Simulation summary

* CsNa₂Bi [Pmmn, No. 59], neutral Na monovacancy (V_Na), 32-atom cell, from the pure elements: DFT-PBEsol defect formation energy 1.10 eV
* InAl5As6 [C2], neutral In vacancy, 48-atom cell, from the pure elements: PET-OMat-S (machine-learned potential) defect formation energy 3.42 eV
* Zr4NbCN4 [R3m], neutral Zr vacancy (site 4 of 4), 30-atom cell, from the pure elements: PET-MAD-S 1.6 (machine-learned potential) defect formation energy 5.20 eV
* BaZnS₂O₈ [P-3, No. 147], neutral S self-interstitial (Sᵢ), 36-atom cell, from the pure elements: vdW-DF-C09 defect formation energy 3.39 eV
* MgY₃Sc₃Se₈ [R-3m, No. 166], neutral Se monovacancy (V_Se) (5-fold site), 30-atom cell, from the pure elements: DFT-PBEsol defect formation energy 4.06 eV
* MgTiPd [P4/nmm, No. 129], neutral Mg monovacancy (V_Mg), 54-atom cell, from the pure elements: hybrid DFT (HSE06) (remark: doubtful: it includes the strain energy of another functional's geometry) defect formation energy 1.51 eV
* Pt₄SSe₃Te₄ [Pm, No. 6], neutral Pt on the Te site (Pt_Te) (site 3 of 4), 24-atom cell, from the pure elements: rev-vdW-DF2 defect formation energy 1.29 eV
* Na₃LiWO₅ [P-1, No. 2], neutral O monovacancy (V_O) (site 4 of 5), 40-atom cell, from the pure elements: DFT (r2SCAN) defect formation energy 5.85 eV
* H3SBr [R3m], neutral H vacancy, 35-atom cell, from the pure elements: HSE06+D3(BJ) (remark: doubtful: it includes the strain energy of another functional's geometry) defect formation energy 1.38 eV
* Cd₅B₃O₉Cl [Cm, No. 8], neutral B monovacancy (V_B) (site 1 of 2), 36-atom cell, from the pure elements: WC (remark: doubtful: it includes the strain energy of another functional's geometry) defect formation energy 9.50 eV
* Zr₂TiPdNi₃As₄ [P1, No. 1], neutral interstitial H atom (Hᵢ), 33-atom cell, from the pure elements: r2SCAN+rVV10 defect formation energy 0.58 eV
* CaMg₅Sc₄ [P4/mmm, No. 123], neutral Mg monovacancy (V_Mg) (site 3 of 3), 40-atom cell, from the pure elements: hybrid DFT (HSE06) (remark: doubtful: it includes the strain energy of another functional's geometry) defect formation energy 1.87 eV